Calculated properties

Compound	Symmetry	Case	Functional	Remark	Result
vitreous HfSiO4	-	reaction Hf-O + H2O → Hf-OH + H-O of one molecule with one Hf-O bond, attack at the Hf of one HfO6 unit, on a typical 2.24 Å bond whose leaving O is linked to 1 Si and 2 Hf at 104° and 127° to it	transition-state theory on r²SCAN+rVV10	not checked against measurements; a learned potential made the glass; other bonds change too; the search is unsure in glasses with a metal; the attacked bond doesn't fully break; no tunnelling or back reaction	log10 of the reaction rate per bond in s⁻¹ at 400 °C, in equilibrium with the gas at 1 bar 2.6; log10 of the reaction rate per bond in s⁻¹ at 900 °C, in equilibrium with the gas at 1 bar 3.6
AlHMe2 adsorbed on bare CoSi2(111), ending in a Si-Co-Si trilayer	-	adsorbed as the whole molecule, 0.91 per square nanometre	r²SCAN+rVV10	at best metastable, as a reacted form is lower in r2SCAN+rVV10	slab deformation energy 0.00 eV; adsorbate distortion energy 0.00 eV; interaction energy (E_int) of the distorted fragments, adsorbate and surface -0.31 eV; nonlocal dispersion component of E_ads -0.22 eV
threefold-coordinated N with a dangling bond (bonded to three Ga) near the Al2O3/Al0.25Ga0.75N(0001) interface	-	1.0 Å into the Al0.25Ga0.75N from interface 2, the N face, (000-1), of Al0.25Ga0.75N against Al2O3, total charge 0, reaction: N• + H2 → N-H + H	r²SCAN+rVV10	one path at one site in one model; a doubtful saddle; no saddle lies above both ends; not checked against measurements	transition-state energy relative to the isolated neutral dangling bond and gas-phase H2 0.38 eV
gas-phase reaction AlH2F → AlHF + H	-	-	a collision-limit estimate on r²SCAN-D4//PBE0-D3(BJ) with Lindemann falloff	not checked against measurements	upper-limit log10 k (k in s⁻¹) at 300 °C with 100 Pa of N2 as bath gas -18.5
α-cristobalite SiO2(101) surface with 4.9 NH2/nm²	-	band of the Si-N stretch of NH bonded to Hf and Si (mixed with the motion of the slab's own bonds; bend of NH bonded to Hf and Si; one mode per cell) at the reacting site after the step N-H* + Hf(NEtMe)4 → N-Hf(NEtMe)3* + HNEtMe, 1.6 nm² per periodic cell	r²SCAN+rVV10	one of several forms of this termination; the product may have lower forms	⟨d⟩ of the stretching bonds 1.690 angstrom; k∥ (Cartesian, interatomic, along the bond) 22.1 eV/Å²; assigned motion's contribution to the vibrational band 39 %
TaN	Fm-3m	randomly placed Si atoms on Ta sites, 12.0 per 100 lattice sites, or 24% of the Ta sites	PBEsol	the perfect host distorts too; many defects may have changed form on relaxing	typical nearest-neighbor distance d(Si–Si) 2.80 angstrom; typical separation of Si from its nearest Ta neighbour 2.94 angstrom; typical separation of Si from its nearest N neighbour 1.78 angstrom; typical nearest-neighbor distance d(Ta–Ta) 2.85 angstrom; typical separation of Ta from its nearest N neighbour 2.15 angstrom; typical nearest-neighbor distance d(N–N) 2.62 angstrom
La-doped wurtzite AlN with La on 33.3% of cation sites	-	(0001) film, 0% biaxial strain, one Al32La16N48 SQS	r²SCAN+rVV10	this method missed its lab check	ε∞ perpendicular to c 6.03; ion-clamped dielectric constant parallel to c 6.00
excess Cd atom dissolved in fluorosilicate glass (SiOF) at 7% F	-	charge state 0, averaged over cells	PBEsol on r²SCAN geometries	not checked against measurements; the glass is a bond-switching model	migration barrier over 10 Å from the lowest-energy site 1.17 eV
amorphous WO3 with an OH density of 4.1 nm⁻², as a model of native W oxide	-	tetrakis(dimethylamido)hafnium adsorbed, supercell area 1.46 nm², p_gas = 10 Pa	transition-state theory on r²SCAN+rVV10	not checked against measurements; one patch of a glass that a learned potential made	log10(θ) at adsorption-desorption equilibrium for the intact molecule, 250 °C, reactions ignored -0.5
splitting of chemisorbed SiBrCl into adsorbed SiBr and a chlorine adatom on Si-terminated MoSi2(112) with the tetragonal structure	-	-	rev-vdW-DF2	this method missed its lab check	forward activation barrier from the adsorbed reactant 0.28 eV
hydroxylated bixbyite In2O3(111), with 3.4 bridging OH per nm², after replacing 3.4 OH per nm² by F	-	reaction OH(surface) + HF(g) → F(surface) + H2O(g), 1.78 nm² slab cell	r²SCAN+rVV10	not checked against measurements	coverage-averaged reaction energy, 0 → this coverage -0.30 eV; mean differential reaction energy over the coverage step from 2.3 per nm² to this coverage -0.18 eV
reaction MoCl5(g) → Mo(s) + 5/2 Cl2(g)	-	-	r²SCAN+rVV10//rev-vdW-DF2	this method missed its lab check, putting depositions too far uphill	reaction energy without zero-point or thermal corrections 5.58 eV; Gibbs free energy of reaction at 200 °C and 1 bar partial pressure of each gas 4.69 eV; Gibbs free energy of reaction at 300 °C and 1 bar partial pressure of each gas 4.52 eV; Gibbs free energy of reaction at 400 °C and 1 bar partial pressure of each gas 4.35 eV
unsupported (0001) slab of corundum-type α-Ga2O3 (space group R-3c) containing 10 cation layers	-	Miller indices referred to a 5.0 × 5.0 × 13.4 Å cell, clean surface	r²SCAN+rVV10	not checked against measurements	σ_surf along the 4.99 Å cell vector (tension-positive convention) -2.91 N/m; surface stress σs perpendicular to the 4.99 Å cell vector (negative if compressive) -2.93 N/m; absolute off-diagonal component of the surface stress tensor, with one axis along the 4.99 Å cell edge 0.01 N/m
the aqueous oxidation of the Si-Si bond of Si(OH)3-SiH3 (a cluster model of silicon) by H2O2 with HF	-	3 further explicit waters, etchant at 1 mol/L, its parts already together, multistep oxidation	r²SCAN-D4/SMD//B3LYP-D4	this method missed its lab check	G_rel of the reactant complex (RC) at 25 °C, with the infinitely separated reactants set to zero 7.4 kJ mol⁻¹; Gibbs energy of activation for TS1 measured from the separated reactants (Si-O formation and H transfer, 25 °C) 54.5 kJ mol⁻¹; free energy of the adduct intermediate relative to the isolated reactants at 25 °C 49.5 kJ mol⁻¹; Gibbs free energy change from the free reactants to the second transition state (Si–O bond forms as the Si–Si and O–O bonds break, with 2 hydrogen transfers) at 25 °C 45.6 kJ mol⁻¹; free energy of the product complex with respect to the isolated reactants at 25 °C -535.9 kJ mol⁻¹
the aqueous reaction S(O)2(OH)(OOH) + Si(OH)3(CH2SiH3) → H2SO4 + Si(OH)3(OCH2SiH3)	-	undissociated molecules at 1 mol/L in pure water, no explicit solvent	DLPNO-CCSD(T)/CBS//B3LYP-D4 plus ωB97M-V/SMD solvation	checked against only a few measurements	change in Gibbs energy on reaction at 25 °C -334.9 kJ mol⁻¹
SiCO glass without hydrogen (carbon content 9 at.%, represented by Si42C10O64)	-	reaction Si-O + H2 → Si-H + H-O of one molecule with one Si-O bond, for one reaction site picked to give a low-energy product, where O joining 2 Si at 125° is displaced from Si bonded to 3 O and 1 C, breaking a 1.68 Å bond	transition-state theory on r²SCAN+rVV10	not checked against measurements; the glass is a bond-switching model; no tunnelling or back reaction	log10(A/s⁻¹) at 25 °C (ZPE term included in A) 9.3; log10 of the reaction rate constant k in s⁻¹ at 400 °C, starting from the molecular precursor state beside the bond -2.5; log10 of the reaction rate per bond in s⁻¹ at 400 °C, in equilibrium with the gas at 1 bar -4.5; log10(A/s⁻¹) at 400 °C (ZPE term included in A) 9.2; log10 of the reaction rate constant k in s⁻¹ at 900 °C, starting from the molecular precursor state beside the bond 2.3; log10 of the reaction rate per bond in s⁻¹ at 900 °C, in equilibrium with the gas at 1 bar 0.4